First-principles data

formula	space group	functional	average volume per atom [Å3/atom]
Y<sub>4</sub>Zr<sub>4</sub>BiSb<sub>3</sub>	Amm2, #38	PBEsol	24.7